First-principles data

According to r²SCAN, LuBF6 [P-4m2] has a density of 4.36 g/cm³, an energy above competing phases of 106 meV/atom and a cohesive energy of 5.59 eV/atom.
Measurements on Bi2TeSe2 (R-3m) find a density of 7.94 g/cm³ (tetradymite structure, from X-ray cell). According to r²SCAN+rVV10, skippenite (Bi2TeSe2) [R-3m] has a density of 7.55 g/cm³, an energy above competing phases of 41 meV/atom and a cohesive energy of 2.95 eV/atom.